DFT results

According to PBE, the (11-20) surface of MgHgZn2O4 (space group P3m1) (5.0 Å film) has an E_surf of 0.7 J m⁻².
According to PET-OMat-S (machine-learned potential), the (0 1 0) surface of FeNiB2 (space group Amm2, No. 38) (4.3 Å thick layer) has an E_surf of 2.8 J m⁻².
According to PBEsol, the (1 0 0) surface of tetragonal strontium hafnate (11.6 Å thick layer) (remark: doubtful: it includes the strain energy of another functional's geometry) has an E_surf of 1.3 J m⁻².
At the PBE level, the (11-20) surface of ordered ZnSe0.5S0.5 (space group P3m1, No. 156) (9.7 Å thick layer) (remark: doubtful: it includes the strain energy of another functional's geometry) shows an E_surf of 0.4 J m⁻².
According to MEAM (force field), the (0 0 1) surface of NiCu6 (space group C2/m, No. 12) (7.6 Å thick layer) has an E_surf of 1.4 J m⁻².
At the CHGNet 0.3.0+D3(BJ) (machine-learned potential) level, the (110) surface of LiAgTe (space group F-43m) (9.2 Å film) shows an E_surf of 0.4 J m⁻².
According to SevenNet-0 (machine-learned potential), the (11-20) surface of HgCd2ZnO4 (space group P3m1) (6.9 Å film) has an E_surf of 0.4 J m⁻².
At the PBEsol level, the (1 0 0) surface of Sr2HfTiO6 (space group I4/m, No. 87) (11.2 Å thick layer) shows an E_surf of 1.2 J m⁻².
At the CHGNet 0.3.0 (machine-learned potential) level, the (110) surface of NaC (space group I41/acd) (9.5 Å film) shows an E_surf of 0.3 J m⁻².
At the RPBE level, the (0 1 0) surface of LiB2C4 (space group Amm2, No. 38) (3.9 Å thick layer) (remark: doubtful: it includes the strain energy of another functional's geometry) shows an E_surf of 3.5 J m⁻².
At the PBEsol level, the (1 1 0) surface of AgO4I (space group I-42m, No. 121) (7.4 Å thick layer) (remark: doubtful: it includes the strain energy of another functional's geometry) shows an E_surf of 0.1 J m⁻².
According to PET-OMat-S+D3(BJ) (machine-learned potential), the (11-20) surface of ordered Sc0.5In0.5N (space group P3m1, No. 156) (5.3 Å thick layer) has an E_surf of 1.8 J m⁻².
According to AM05, the (1 1 0) surface of HfPdAl (space group F-43m, No. 216) (6.5 Å thick layer) (remark: doubtful: it includes the strain energy of another functional's geometry) has an E_surf of 1.8 J m⁻².
According to PBE, the (0 1 0) surface of NbWMo2 (space group Cmm2, No. 35) (6.8 Å thick layer) has an E_surf of 2.9 J m⁻².
At the PBE level, the (0 1 0) surface of RuMnO4 (space group Cmmm, No. 65) (6.4 Å thick layer) (remark: doubtful) shows an E_surf of 0.7 J m⁻².
At the PBEsol level, the (1 1 0) surface of Fe2PtPd (space group Pmmm, No. 47) (8.7 Å thick layer) shows an E_surf of 2.1 J m⁻².